{"compound": "cubic MoCo2", "space_group": "Fd-3m", "system": "in the TiCo2 lattice", "method": "PBEsol", "density of states within about 0.2 eV of the Fermi level [states/eV per atom]": 1.689, "spin polarisation near the Fermi level [%]": -19.40, "largest spin moment on one atom [μB]": 0.570}
{"compound": "Sn", "space_group": "Ia-3", "method": "PBEsol", "remark": "doubtful", "density of states within about 0.2 eV of the Fermi level [states/eV per atom]": 0.327}
{"compound": "cubic V4N", "space_group": "Pm-3m", "method": "LDA", "density of states within about 0.2 eV of the Fermi level [states/eV per atom]": 1.298}
{"compound": "trigonal HfTi2N3", "space_group": "P-3m1", "method": "LDA (VWN)", "density of states within about 0.2 eV of the Fermi level [states/eV per atom]": 0.363}
{"compound": "tetragonal CrMoC2", "space_group": "P4/mmm", "method": "PBE", "density of states within about 0.2 eV of the Fermi level [states/eV per atom]": 0.514, "mean Fermi velocity [10⁵ m/s]": 3.727, "spin polarisation near the Fermi level [%]": 11.80, "largest spin moment on one atom [μB]": 1.955}
{"compound": "LiBi", "space_group": "P4/mmm", "method": "LDA (VWN)+SOC", "density of states within about 0.2 eV of the Fermi level [states/eV per atom]": 0.331, "mean Fermi velocity [10⁵ m/s]": 11.32}
{"compound": "half-Heusler IrMnSb", "system": "(111)-plane biaxial strain: +2.25%", "method": "rSCAN", "density of states within about 0.2 eV of the Fermi level [states/eV per atom]": 0.505, "mean Fermi velocity [10⁵ m/s]": 5.129, "spin polarisation near the Fermi level [%]": 20.60, "largest spin moment on one atom [μB]": 3.651}
{"compound": "rhombohedral Hf3Zr2CN4", "space_group": "R3m", "system": "(10-10)-plane biaxial strain: -1%", "method": "PBE", "density of states within about 0.2 eV of the Fermi level [states/eV per atom]": 0.292}
{"compound": "hexagonal PbGe2C", "space_group": "P-6m2", "method": "PW91", "density of states within about 0.2 eV of the Fermi level [states/eV per atom]": 0.130, "shear modulus (Hill average) [GPa]": 37.46, "Young's modulus (Hill average) [GPa]": 92.40, "elastic constant C11 [GPa]": 116.2, "elastic constant C12 [GPa]": 34.88, "elastic constant C13 [GPa]": 22.63}
{"compound": "hexagonal Pd2Pt2GeSi", "space_group": "P-6m2", "system": "in the Pd2Ni2GeSi lattice", "method": "PBE", "density of states within about 0.2 eV of the Fermi level [states/eV per atom]": 0.478}
{"compound": "rhombohedral TiHfCN", "space_group": "R3m", "method": "PBEsol", "density of states within about 0.2 eV of the Fermi level [states/eV per atom]": 0.304, "mean Fermi velocity [10⁵ m/s]": 6.516}
{"compound": "B11 TiAg", "space_group": "P4/nmm", "method": "PBEsol", "density of states within about 0.2 eV of the Fermi level [states/eV per atom]": 0.464, "mean Fermi velocity [10⁵ m/s]": 3.943}
{"compound": "Zr2SeTe3", "space_group": "P3m1", "system": "on the lattice of Mo2SeTe3", "method": "optB88-vdW", "density of states within about 0.2 eV of the Fermi level [states/eV per atom]": 0.847}
{"compound": "tetragonal ordered Cd0.5Hg0.5Te", "space_group": "P4/mmm", "system": "uniaxial [001] strain of +1.5%", "method": "r²SCAN", "density of states within about 0.2 eV of the Fermi level [states/eV per atom]": 0.423}
{"compound": "tetragonal Mn3Co3Sn2", "space_group": "P-4m2", "system": "ε_biax = -2.4% in the (001) plane, all other strains zero", "method": "WC", "density of states within about 0.2 eV of the Fermi level [states/eV per atom]": 1.294, "spin polarisation near the Fermi level [%]": -29.28, "largest spin moment on one atom [μB]": 2.701}
{"compound": "K2TaNbS6", "space_group": "P4/m", "system": "at 6 GPa", "method": "RPBE+SOC", "density of states within about 0.2 eV of the Fermi level [states/eV per atom]": 0.246}